Simulation summary

Formula  System  Method  Remark  Result
clean Ru(0001) surface  reaction Hf(NEtMe)4 → C12H31HfN4* + H* (by C-H scission; Hf(NEtMe)4 = tetrakis(ethylmethylamido)hafnium) at a full inhibitor layer of aniline (bound by aniline → C6H6N* + ½ H2; 1.9 per nm²), surface cell area 1.57 nm²  r2SCAN+rVV10  not checked against measurements  apparent barrier (transition state vs. separated reactants) -0.34 eV; reaction barrier from the adsorbed state 0.85 eV; transition-state energy difference between the inhibited and uninhibited surfaces (inhibited − uninhibited, each at its best site) 3.11 eV; E(adsorbed products) − E(separated reactants) -1.08 eV
amorphous Ta2O5 with 4.7×10¹⁴ OH/cm²  reaction O-H* + Hf(NMe2)4 → O-Hf(NMe2)3* + HNMe2 (Hf(NMe2)4 = tetrakis(dimethylamido)hafnium) at a full inhibitor layer of butanethiol (bound by BuSH + OH* → C4H9S* + H2O; 3.1 per nm²), surface cell area 1.27 nm²  r2SCAN+rVV10  not checked against measurements; from a constrained structure, not a true saddle; one patch of a glass that a learned potential made; the slab has a lower form  apparent barrier (transition state vs. separated reactants) -0.70 eV; reaction barrier from the adsorbed state 0.86 eV
amorphous Si3N4 film surface with NH2 and NH site densities of 4.3 and 4.3 nm⁻², respectively  reaction [C11H19O2]* + Ru(tmm)(CO)3 → [C11H19O2]Ru(tmm)(CO)2* + CO (Ru(tmm)(CO)3 = tricarbonyl(trimethylenemethane)ruthenium) at a full inhibitor layer of 2,2,6,6-tetramethyl-3,5-heptanedione (enol) (bound by Hthd + NH2* → C11H19O2* + NH3; 1.7 per nm²), less one molecule per cell,, surface cell area 1.16 nm²  r2SCAN+rVV10  not checked against measurements; an unconfirmed saddle; its edge-sharing tetrahedra may be unusually reactive; one patch of a glass that a learned potential made; the reference layer relaxed to a lower form; the slab has a lower form  apparent barrier (transition state vs. separated reactants) 1.51 eV; reaction barrier from the adsorbed state 2.28 eV
amorphous HfO2 with 6.7 OH per nm²  reaction Hf(NEtMe)4 → HfC12H32N4(H)* (in which the surface's O-H bond parts, with what it took from the surface in brackets; Hf(NEtMe)4 = tetrakis(ethylmethylamido)hafnium) at a full inhibitor layer of butylphosphonic acid (bound by BuPO3H2 + OH* → PC4H10O3* + H2O; 3.3 per nm²), 1.19 nm² cell  ωB97M-V//r2SCAN+rVV10  not checked against measurements; an unconfirmed saddle; one patch of a glass that a learned potential made  apparent barrier (transition state vs. separated reactants) 0.68 eV; reaction barrier from the adsorbed state 1.58 eV; transition-state energy difference between the inhibited and uninhibited surfaces (inhibited − uninhibited, each at its best site) 2.33 eV
clean W(110) surface  reaction MoCp2H2 → MoH(C5H5)2* + H* (MoCp2H2 = bis(cyclopentadienyl)dihydridomolybdenum) at a full inhibitor layer of butanethiol (bound by BuSH → C4H9* + S* + ½ H2; 2.7 per nm²), less one molecule per cell,, surface cell area 1.48 nm²  r2SCAN+rVV10  not checked against measurements; the inhibitors move aside, over an unknown barrier  apparent barrier (transition state vs. separated reactants) -2.25 eV; reaction barrier from the adsorbed state 0.46 eV; transition-state energy difference between the inhibited and uninhibited surfaces (inhibited − uninhibited, each at its best site) 2.81 eV; E(adsorbed products) − E(separated reactants) -3.11 eV
methylated a-SiO2 slab modeling SiOCH, bearing 2.8 Si-CH3 groups and 1.4 OH groups per nm²  reaction [C2H3O2]* + MoCl5 → Cl* + [C2H3O2]MoCl4 at a full inhibitor layer of acetic acid (bound by AcOH + OH* → C2H3O2* + H2O; 0.7 per nm²), surface cell area 1.45 nm²  r2SCAN+rVV10  not checked against measurements; from a constrained structure, not a true saddle; one patch of a glass that a learned potential made; the slab may have a lower form  apparent barrier (transition state vs. separated reactants) 0.68 eV; reaction barrier from the adsorbed state 1.18 eV
amorphous Al2O3 with 7.2×10¹⁴ OH/cm²  reaction [C2H5O]* + MoO2Cl2 → Cl* + [C2H5O]MoO2Cl at a full inhibitor layer of ethanol (bound by EtOH + OH* → C2H5O* + H2O; 5.4 per nm²), surface cell area 1.11 nm²  ωB97M-V//r2SCAN+rVV10  not checked against measurements; an unconfirmed saddle; one patch of a glass that a learned potential made; the slab has a lower form  apparent barrier (transition state vs. separated reactants) -0.47 eV; reaction barrier from the adsorbed state 0.52 eV
bare Cu(111)  reaction [C4H9S]* + HfI4 → I* + [C4H9S]HfI3 at a full inhibitor layer of butanethiol (bound by BuSH → C4H9S* + ½ H2; 6.1 per nm²), less one molecule per cell,, 1.48 nm² cell  rev-vdW-DF2//r2SCAN+rVV10  not checked against measurements; from a constrained structure, not a true saddle  apparent barrier (transition state vs. separated reactants) 1.09 eV; reaction barrier from the adsorbed state 1.64 eV
clean TiN(100)  reaction MoF6 → MoF6* (between the inhibitors) at a full inhibitor layer of butylphosphonic acid (bound by BuPO3H2 → PC4H10O3* + ½ H2; 5.6 per nm²), less one molecule per cell,, surface cell area 1.78 nm²  r2SCAN+rVV10  not checked against measurements; the top may be a constrained point on the way into the layer  apparent barrier (transition state vs. separated reactants) -1.55 eV
porous organosilicate glass (SiCOH) with two methyl groups to three Si (modelled as Si27C18O45H54)  reaction Si-O + NH3 → Si-NH2 + H-O of one molecule with one Si-O bond, at one 1.63 Å bond picked as typical, with the attacked Si bonded to 4 O, and the leaving O to 2 Si at an angle of 137° to the bond  rev-vdW-DF2 on r2SCAN+rVV10 geometries  barely checked against measurements; the glass is a bond-switching model; probably about 0.2 eV too low, to judge by coupled cluster on molecules  E_TS (vs. free gas + empty glass) 1.43 eV; E_act with respect to the molecule's most favorable state next to the bond 1.09 eV
hydroxylated m-ZrO2(-111) with 4.5 × 10¹⁴ bridging OH/cm²  reaction O-H* + MoCl5 → O-MoCl4* + HCl at a full inhibitor layer of bis(dimethylamino)dimethylsilane (bound by SiMe2(NMe2)2 + H* → SiC4H12N* + C2H7N; 2.3 per nm²), less one molecule per cell,, surface cell area 1.33 nm²  rev-vdW-DF2//r2SCAN+rVV10  not checked against measurements  apparent barrier (transition state vs. separated reactants) -1.52 eV; reaction barrier from the adsorbed state 1.56 eV; transition-state energy difference between the inhibited and uninhibited surfaces (inhibited − uninhibited, each at its best site) 0.18 eV; E(adsorbed products) − E(separated reactants) -2.72 eV; ΔE_r for non-interacting reactants going to non-interacting products -2.42 eV
bare Mo(110)  reaction HfCp2Cl2 → C10H9Cl2Hf* + H* (by C-H scission; HfCp2Cl2 = dichlorobis(cyclopentadienyl)hafnium), 1.12 nm² cell  RPBE//r2SCAN+rVV10  r2SCAN+rVV10 missed its lab check on barriers; from a constrained structure, not a true saddle  apparent barrier (transition state vs. separated reactants) 0.25 eV